Calculated properties

rev-vdW-DF2 run on H adatom on Rh(111) precovered with 11.9 H atoms per nm², 1.01 nm² cell finished: shortest H–Rh bond length between adsorbate and surface = 1.84 Å